{"formula": "amorphous In-Ga-Zn-O (In:Ga:Zn = 2:1:1)", "case": "H atom (of a hydroxyl; nearest O at 1.043 and 1.45 Å; its O has Ga at 2.02 Å (which has 3 O), In at 2.19 Å (5 O), In at 2.29 Å (7 O)) at interstitial H (charge -1; as a hydroxyl; nearest metals Ga at 2.4 Å, In at 2.7 Å, In at 2.7 Å, In at 2.8 Å and In at 2.8 Å)", "xc": "HSE06 on r2SCAN geometries", "remark": "such values missed their lab check, which had only other elements; a learned potential made the glass; metals trap two of the electrons, and in HSE06 such forms are almost never as stable as charge +1", "²H quadrupole coupling C_Q (eQV_zz/h) [MHz]": 0.113, "quadrupolar asymmetry": 0.05}